[G0W0@r2SCAN] tetragonal KYTe₄ (space group P4/nbm), start: r²SCAN, carriers: electrons: minimum eigenvalue of the G0W0 electron effective mass tensor = 0.41 m0, largest principal electron effective mass (G₀W₀) = 10.94 m0, assured electron DOS mass m_de from one-shot GW = 3.44 m0, G0W0 Fermi surface complexity factor for electrons = 13.6, assured G₀W₀ conduction-band complexity factor = 13.6
[G0W0@r2SCAN] triclinic SrGe₂O₅ (space group P-1), start: r²SCAN, carriers: electrons: minimum eigenvalue of the G0W0 electron effective mass tensor = 0.32 m0, largest principal electron effective mass (G₀W₀) = 0.37 m0, assured electron DOS mass m_de from one-shot GW = 0.34 m0, G0W0 Fermi surface complexity factor for electrons = 1, assured G₀W₀ conduction-band complexity factor = 1